amorphous InGaZnO4 of low density (5.53 g/cm³), Ga atom (bonded to 4 O; 3.41 Å from the defect) at an O vacancy holding two H (charge 0; as two H on metals; the missing O was bonded to 3 In and 1 Ga; nearest metals Ga at 1.9 Å, In at 2.3 Å, In at 2.4 Å, In at 2.8 Å and In at 3.6 Å); DFT (r2SCAN) (remark: not checked against measurements; a learned potential made the glass; includes a lasting rearrangement of the glass; with the core hole its sign may differ); initial-state contribution to the Ga 1s binding energy shift from the average over Ga atoms in the defect-free film: 0.30 eV; change in the atom's initial-state Ga 1s binding energy on introducing the defect: -0.02 eV